| Compound | Space group | Functional | Shear modulus [GPa] | Young's modulus E [GPa] |
|---|---|---|---|---|
| Zn2Cu3AsO6 | R-3c, rhombohedral | r2SCAN meta-GGA | 55 | 147 |
| Nb2Se | P4/nmm, tetragonal | r2SCAN meta-GGA | 37 | 93 |
| Ta4Fe5Sb4 | P-43m | r2SCAN meta-GGA | 88 | 228 |
| Ga2Au3LuO6 | P6_3/mcm, hexagonal | r2SCAN meta-GGA | 48 | 131 |
| VRuO4 | P2_1, monoclinic | r2SCAN meta-GGA | 99 | 260 |
| CdAg2GeTe4 | I-4, tetragonal | r2SCAN meta-GGA | 14 | 38 |
| MoVKO6 | Cm, monoclinic | r²SCAN+rVV10 | 30 | 78 |
| ReTaP2 | P-6m2, hexagonal | r2SCAN meta-GGA | 118 | 302 |
| BiAsO2S | P2_1/c, monoclinic | r²SCAN+D4 | 22 | 56 |
| CuPdBa | P-6m2, hexagonal | DFT-LDA | 23 | 62 |
| BeCa3O | Pm-3m, cubic | r2SCAN meta-GGA | 34 | 84 |
| Cs3NiO4 | P-1, triclinic | r²SCAN+U | 10 | 26 |
| Sn6Tl6ZnRb6 | R-3, rhombohedral | r2SCAN meta-GGA | 8 | 20 |
| Be3MgNOF9 | P3c1, trigonal | r²SCAN+rVV10 | 28 | 73 |
| V6Zn4Ca5O24 | I4_122, tetragonal | r²SCAN+U | 49 | 128 |
| AgAs2 | P21/c | r2SCAN meta-GGA | 22 | 59 |
| Ti3O4 | Pnma, orthorhombic | r²SCAN+U | 140 | 338 |
| Nb2Fe2SnTe | P-4m2 | r²SCAN+rVV10 | 87 | 224 |
| ZnKP | P6_3/mmc, hexagonal | r²SCAN+rVV10 | 32 | 77 |
| NiPtO3 | P21/c | r2SCAN meta-GGA | 97 | 253 |
| CaCuNiO4 | Pnma | r2SCAN meta-GGA | 71 | 189 |
| Ta3SiO6 | R-3m | r2SCAN meta-GGA | 74 | 192 |
| Pd3YO4 | Pm-3n, cubic | DFT (PBEsol) | 37 | 106 |
| Bi3Cu3MnMg2 | Imm2, orthorhombic | r2SCAN meta-GGA | 33 | 85 |
| Au3Ag2Rb | Cmmm, orthorhombic | r2SCAN meta-GGA | 26 | 70 |
| MnNiMgF6 | P2_1/c, monoclinic | r²SCAN+U | 40 | 105 |
| CsTl2LaSeS2 | P21/m | r²SCAN+rVV10 | 9.7 | 25.1 |
| Ga2Zn4NbTa | P4/mmm, tetragonal | r2SCAN meta-GGA | 90 | 224 |
| Ti5NbSb2 | P-4m2 | r²SCAN+rVV10 | 65 | 167 |
| SnCs2P2 | Ibam, orthorhombic | r2SCAN meta-GGA | 6 | 17 |
| LiSiC | P-3m1, trigonal | r2SCAN meta-GGA | 50 | 119 |
| ReV11Si4 | P-42m, tetragonal | r2SCAN meta-GGA | 102 | 265 |